CaLaIr in I4mm, in the CaLaNi lattice / HISS+SOC (remark: doubtful) / electronic density of states near the Fermi level (within about 0.2 eV): 0.526 states/eV per atom / mean magnitude of the group velocity on the Fermi surface: 2.089 10⁵ m/s
ZrNi4Cu in F-43m / MS-B86bl / electronic density of states near the Fermi level (within about 0.2 eV): 0.562 states/eV per atom